Calculated properties

According to rev-vdW-DF2, HfVGe [P4/nmm] has a computed VBM–CBM gap of 0.00 eV. At the r²SCAN level, Cd substituting for Al (site 3 of 3) in NbIr4Al5 [P4/mmm] (1 in 20) shows an a-axis lattice constant of 2.974 angstrom, a unit-cell parameter c of 16.08 angstrom, a ⟨d⟩ from the doped site to its 8 NNs of 2.686 angstrom and a volume change per atom of 1.205 %. According to vdW-DF3-opt1, Ca3YPt4 [I4/mmm] has a DOS near E_F (about ±0.4 eV) of 0.309 states/eV per atom. At the HSE06 level, the (110) Ta6Ru5Rh surface [C2/m] (thickness t = 8.1 Å) shows a work function Φ of 4.17 eV.